## h-BN (space group #194), complex formed by carbon at the boron position and silicon at the boron position (C_B–Si_B), charge state 0, C1 symmetry, experimental lattice parameters
HSE06 results
minimum C-N bond distance at the defect site: 1.321 angstrom

## Si(100)-(2×1), with one H on each dimer atom, C atom (in C8H18N2Ni; bonded to 2 N and C) of the adsorbed product of the step Si-H* + Ni(iPr-amd)2 → Si-Ni(iPr-amd)* + HiPr-amd (iPr-amd = N,N'-diisopropylacetamidinato), coverage 0.85 per nm²
r2SCAN+rVV10 results
remark: the product may have lower forms
internuclear distance of the carbon-nitrogen bond: 1.33 angstrom
C–C bond length: 1.50 angstrom
vertical offset Δz from the highest non-H atom of the pre-adsorption surface: 4.1 angstrom